At the RPBE//rev-vdW-DF2 level, the reaction Al(Me-amd)Cl* → Al(Me-amd)* + Cl* on Al/Cu-terminated η2-CuAl(001) (axes b < c < a) (Me-amd: N,N'-dimethylacetamidinate) shows an activation energy (E_a) relative to the adsorbed reactant state of 1.05 eV.
According to HSE06 on r²SCAN geometries, a Zn atom (bonded to 3 O and 1 H; to 4 O without the defect; 1.72 Å from the defect) at an O vacancy holding one H (charge -1; as H on metal; the missing O was bonded to 2 In and 2 Zn; nearest metals In at 1.7 Å, In at 2.0 Å, Zn at 2.3 Å, Zn at 2.9 Å and Ga at 3.6 Å) in amorphous In-Ga-Zn-O (In:Ga:Zn = 5:1:3) (remark: such values missed their lab check; a learned potential made the glass; it may ionize in a larger cell; metals trap two of the electrons, and in HSE06 such forms are almost never as stable as charge +1) has a ⁶⁷Zn C_Q of -37.5 MHz.
At the HSE06 ΔSCF on r²SCAN+rVV10 geometries level, a C atom (in C8H21HfN2S; bonded to 3 H and C; one of 4 alike) of the adsorbed product of the step O-Hf(NEt2)3* + H2S → O-Hf(NEt2)2(SH)* + HNEt2 (earlier: Hf(NEt2)4 binds at O-H and loses NEt2 as HNEt2) on SiO₂(101) (α-cristobalite, single SiOH: 4.9 nm⁻²) (surface coverage 0.61 nm⁻²) (remark: its lab check passed, but had no case like this; the product may have lower forms) shows a binding energy E_b of the carbon 1s level with respect to the vacuum level of the surface without adsorbates (calibrated to one measured line) of 289.84 eV.
According to LAK with a full core hole on r²SCAN geometries, an O atom (neighbours Ga at 1.87 Å (which has 4 O), In at 2.06 Å (7 O), In at 2.18 Å (6 O); 3.84 Å from the defect) at an O vacancy (charge 0; the missing O was bonded to 1 In and 2 Ga; nearest metals Ga at 1.5 Å, In at 1.5 Å, Ga at 2.5 Å, Ga at 3.3 Å and In at 3.4 Å) in indium gallium oxide (amorphous, 1 In per 2 Ga) (broadened by 1 eV, energy scale aligned to the experimental peak of ZnO) (remark: such values missed their lab check; a learned potential made the glass) has an O K-edge XANES onset energy at σ = 0.25 Mb of 532.38 eV, an E_centroid (O K-edge XAS, 528–548 eV) of 538.21 eV, an O K-edge XAS peak position (1st of 2 peaks) of 534.0 eV and an O K-edge NEXAFS peak energy (2nd peak out of 2) of 536.4 eV.
At the HSE06 level, a C vacancy with added 3 H near the interface of nitrided SiO2 on the polar faces of 4H-SiC (3.8 Å into 4H-SiC from interface 1, Si face (0001) of 4H-SiC against nitrided SiO₂) (remark: one site in one model; this method missed its lab check) shows a 29Si isotropic hyperfine interaction at the main spin-bearing atom, charge state +2 of -235.3 MHz.
According to r²SCAN+rVV10 on rescaled rev-vdW-DF2 geometries, inward diffusion of O at the Ru/Si-terminated CsCl-type RuSi(110) surface (9.6 at./nm² of adsorbed O (7 per simulation cell), surface-to-subsurface migration of the weakest-bound atom between its most stable sites, final depth up to 2.15 Å, others as surface spectators) (remark: not checked against measurements; the layer reconstructs the surface, and other reconstructions may be lower; metastable, as a structure with another adatom moved lies lower; a whole plane shifted sideways, so it may depend on the slab's size; the saddle leads to a state with another adatom moved; not the effective barrier, as the route passes a lower minimum that would trap the atom) has a transition-state energy relative to the initial state, excluding zero-point energy of 1.30 eV.
According to RPBE on r²SCAN geometries, an extra Sb atom in amorphous MoN (relaxed from the largest voids, mean over sites) (remark: the same calculation in r2SCAN missed its lab check; a learned potential made the glass; some hops end in hardly any well; single hops understate the barrier to diffusion) has a minimum migration energy for one hop of 2.13 eV.
According to r²SCAN, a Ga atom (bonded to 4 O; 3.27 Å from the defect) at interstitial H (charge -1; as a hydroxyl; nearest metals Ga at 2.5 Å, In at 2.7 Å, In at 3.0 Å, Ga at 3.1 Å and Zn at 3.1 Å) in amorphous In-Ga-Zn-O (In:Ga:Zn = 1:2:1) (remark: such values missed their lab check; a learned potential made the glass; it may ionize in a larger cell; metals trap two of the electrons, and in HSE06 such forms are almost never as stable as charge +1; the sign means little, as η is near 1) has a gallium-71 quadrupolar coupling C_Q of -10.3 MHz and a quadrupole asymmetry parameter η of 0.95.
According to r²SCAN, the recoil ejection of ZrF from the surface of initially bare monoclinic ZrO2(-111), then modified (O replaced by 2 F: 6.8 per nm²) (kick along the outward normal to the group ZrF as a whole with ligands that it shared with its neighbours, which has 4 Zr-O, 3 Zr-F and 1 F-Zr bonds to the surface and whose Zr lies 2.95 Å below the highest atom, 1.33 nm² cell at 0 K) (remark: not checked against measurements) has an energy required to fully detach neutral ZrF without re-optimisation of either fragment of 19.90 eV.
At the r²SCAN+rVV10 with PBEsol's Born charges and ε∞ level, (Nd, Al) co-substituted perovskite SrTiO₃ (1 Nd on Sr sites and 1 Al on Ti sites per 8 formula units) (one special quasirandom structure, stress-free geometry, space group P1, pseudocubic a ≤ b ≤ c, mechanically clamped single domain at 0 K) (remark: this method missed its lab check; the cell is polar, so this may be a frozen ferroelectric's response; omits the quantum motion that keeps real SrTiO3 non-polar) shows a smallest principal component of the static permittivity tensor of 137, a second-largest eigenvalue of the total (electronic + ionic) dielectric tensor of 206 and a static dielectric constant ε_s (largest principal component) of 225.
At the optB88-vdW on rev-vdW-DF2 geometries level, an ordered monolayer of the thiol C7H8S (R-SH → RS* + H*, R = benzyl, H* on a surface anion) on adsorbate-free monoclinic WO₃(001) surface (Γ = 1.84 molecules nm⁻², 1/cell) (remark: this kind of calculation missed its lab check; such changes were mostly too negative; protons moved, so the layer isn't quite the equation's product) shows a Φ_coated − Φ_uncoated (step in E_vac at zero band bending) of -1.27 eV.
At the PBEsol on HSE06 geometries level, a F-on-O substitution neighboring a F-on-O substitution (F_O–F_O) in cubic Y₂O₃ (charge -1, spin 1/2, about C1 symmetry, nucleus: Y with 4 O at 2.19 to 2.34 Å and 1 F at 2.34 Å, with the most spin) (remark: hardly checked against measurements for such a metal; the orbital term is left out, and may be large; the isotropic part lacks core polarization) shows an A_iso(⁸⁹Y) of -52.1 MHz and a ⁸⁹Y dipolar hyperfine coupling constant T (A∥ = A_iso + 2T) of -2.77 MHz.
At the LAK on r²SCAN geometries level, F-43m GaSb containing 2.7×10²⁰ cm⁻³ of Si_Ga defects (1.56% of Ga sites) (periodic dopant array, charge state q = 0, cell fixed to the undoped r2SCAN+rVV10 lattice, no SOC) (remark: not checked against measurements; the sampled k-points may miss some valleys) shows an E_F − E_C of 0.415 eV.
According to HSE06 on r²SCAN geometries, an O atom (bonded to 3 In and 1 Ga; 2.40 Å from the defect) at interstitial H (charge -1; as a hydroxyl; nearest metals In at 2.5 Å, In at 2.6 Å, In at 2.7 Å, Ga at 2.8 Å and Ga at 3.1 Å) in indium gallium oxide (amorphous, 2 In per 1 Ga) (remark: such values missed their lab check; a learned potential made the glass; metals trap two of the electrons, and in HSE06 such forms are almost never as stable as charge +1; includes a lasting rearrangement of the glass) has a nuclear quadrupole coupling constant C_Q of ¹⁷O of -2.31 MHz.
According to LAK on r²SCAN geometries, a Zn atom (bonded to 4 O; 3.19 Å from the defect) at interstitial H (charge -1; as H on metal; nearest metals In at 1.8 Å, Zn at 2.5 Å, Zn at 2.6 Å, Zn at 2.7 Å and Zn at 3.2 Å) in indium zinc oxide (amorphous, 1 In per 3 Zn) (remark: such values missed their lab check; a learned potential made the glass; usually not the lowest form at this charge) has a ⁶⁷Zn C_Q of -24.4 MHz.
At the r²SCAN level, an extra Ir atom in organosilicate glass (SiCOH) with CH₂ as a quarter of its bridges (net charge -1, mean of per-cell minimum-energy sites) (remark: the glass is a bond-switching model) shows a q_Bader(Ir) of -1.12 e and a total spin moment of the cell of 0.0 μB.
At the harmonic transition-state theory on RPBE//rev-vdW-DF2 level, the reaction Co(tmeda)* → Co(CH3N(CH2)CH2CH2N(CH3)CH3)* + H* on Co/Si-terminated CoSi2(110) (tmeda: tetramethylethylenediamine) shows a log10 of the forward rate constant in s⁻¹ at 200 °C of 6.7, a log10 of the forward rate constant in s⁻¹ at 300 °C of 8.0, a log10 of the forward rate constant in s⁻¹ at 400 °C of 8.9 and a log10 k_b (s⁻¹ per site, unit coverages) at 300 °C of 9.1.
According to harmonic transition-state theory on optB88-vdW//rev-vdW-DF2, the reaction Ni(EtCp)2* → Ni(cyclo[C(CHCH3)CHCHCHCH])(EtCp)* + H* on Ni/Si-terminated NiSi(111) precovered with 2.6 Si per nm² (surface cell area 1.54 nm²) (remark: the same calculation in rev-vdW-DF2 missed its lab check on clean surfaces' barriers; may be too fast, as any rise to the separated fragments isn't counted) has a log10 of the forward rate constant in s⁻¹ at 200 °C of 4.1, a log10 of the forward rate constant in s⁻¹ at 300 °C of 5.8, a log10 of the forward rate constant in s⁻¹ at 400 °C of 7.0 and a log10 γ at 300 °C, γ = reaction probability per gas-surface collision of 0.0.
At the DD-PBE0 on HSE06 geometries level, a Hg-on-Al substitution (Hg_Al) in alpha-Al₂O₃ (charge +1, spin 1, about C3 symmetry, nucleus: O with 4 Al at 1.84 to 2.01 Å, 4.2 Å from the atom with the most spin, mean of 3 alike) shows a Fermi contact hyperfine coupling a_iso of ¹⁷O of -3.19 MHz, a ¹⁷O anisotropic hfi parameter (A∥ − a)/2 of -1.80 MHz, an eQV_zz/h at the ¹⁷O nucleus of 2.13 MHz and a spin density integrated over the atom's Voronoi cell of 0.019 electrons.
According to ωB97X-D3(BJ), the product complex of the gas-phase protolysis Nb((CH3)3CN)(N(CH3)2)3 + HI → Nb((CH3)3CN)(N(CH3)2)2I + HN(CH3)2 (in the singlet electronic state) has a r_Nb–N (bond cleaved in the reaction) of 2.40 Å, a Mayer bond order of the reaction's scissile Nb–N bond of 0.35, a r_H–I (bond cleaved in the reaction) of 2.80 Å, a Mayer bond order of the reaction's scissile H–I bond of 0.03, a separation of the niobium and iodine atoms between which the reaction forms a bond of 2.82 Å and a niobium-iodine bond order from Mayer analysis for the bond that the reaction forms of 0.86.
According to PBEsol on r²SCAN geometries, Y-for-Ta substitution in amorphous Ta₇₅Si₂₅ (mean across local environments, one per site) (remark: not checked against measurements; a learned potential made the glass; only 1 site gave a value; sites were chosen for an easy hop of the host's atom) has an attractive interaction energy with a neighbouring Ta vacancy (negative if repulsive) of 0.92 eV, a barrier to jump into a neighbouring Ta vacancy of 0.35 eV and an excess activation energy of vacancy-mediated hopping over Ta's own (hop barrier difference less vacancy binding) of -1.33 eV.
According to r²SCAN with semicore states, an In atom (bonded to 6 O at 2.08 to 2.61 Å) in indium zinc oxide (amorphous, 1 In per 2 Zn) (quenched, defect-free, sample ID 3) (remark: such values missed their lab check, which had only other elements; a learned potential made the glass; the sign means little, as η is near 1) has an indium-115 quadrupolar coupling C_Q of 145 MHz.
According to HSE06, a C-on-O substitution neighboring a Si-on-Hf substitution (C_O–Si_Hf) in ordered Hf₀.₅Zr₀.₅O₂ [Pc] (polar orthorhombic phase, Hf and Zr in alternate (001) planes, charge +1, spin 1/2, on the O site with 2 Hf and 1 Zr at a mean 2.11 Å, about C1 symmetry, nucleus: C with 1 O at 1.44 Å, 1 Si at 1.85 Å and 1 Zr at 2.45 Å, part of the defect and with the most spin) has a ¹³C isotropic hyperfine parameter a_iso of 103 MHz, a dipolar ¹³C hyperfine coupling constant T (A∥ = a_iso + 2T) of 69.6 MHz, a spin density integrated over the atom's Voronoi cell of 0.750 electrons, a N_s↑ − N_s↓ in the atom's PAW sphere of 0.027 electrons and an integrated p spin density inside the atomic PAW sphere of 0.373 electrons.
At the RPBE level, yttrium at the Σ9 (114)[11̄0] symmetric tilt grain boundary in bcc molybdenum (Γ = 1/0.84 atoms/nm²) (remark: only its sign in r2SCAN was checked against measurements) shows a Rice-Wang strengthening energy per solute atom (positive = strengthening, negative = embrittling), solute in its most stable site on either fracture surface of -0.61 eV.